First-principles data

HSE06 with spin-orbit coupling where it matters, at 300 K gives pyrite-type CdS2 (Pa-3) (carriers: holes) a density-of-states mass of the holes in HSE06 of 1.45 mₑ.
HSE06 with spin-orbit coupling where it matters, at 300 K gives SnMg2SiAs4 (I-4) a density-of-states mass of the holes in HSE06 of 0.59 mₑ.